Simulation summary

Ca3MgO16Te4 [C2, monoclinic] by r²SCAN => average Te-site bond length (first coordination sphere) 1.924 Å
C7H8Te [P21, monoclinic] by r²SCAN+D3(BJ) => average Te-site bond length (first coordination sphere) 1.667 Å
Ba2Cd2Cu2Te5 [C2/m, monoclinic] by HSE => average Te-site bond length (first coordination sphere) 2.756 Å
C6H2Cl2Te4 [P21/c, monoclinic] by rVV10 => average Te-site bond length (first coordination sphere) 1.936 Å
IMgSbTe2 [C2/m, monoclinic] by HSE => average Te-site bond length (first coordination sphere) 3.021 Å
SeTe [C2/m, monoclinic] by r²SCAN+D3(BJ) => average Te-site bond length (first coordination sphere) 2.828 Å
Sc2BiSbTe6 [Cm] by r²SCAN+D3(BJ) => average Te-site bond length (first coordination sphere) 3.035 Å
BiBrCaTe2 [C2/m, monoclinic] by r²SCAN => average Te-site bond length (first coordination sphere) 3.159 Å
N2Te3O [Cc] by r²SCAN+D3(BJ) => average Te-site bond length (first coordination sphere) 2.007 Å
Bi7SbTe12 [Pm, monoclinic] by r²SCAN+D3(BJ) => average Te-site bond length (first coordination sphere) 3.127 Å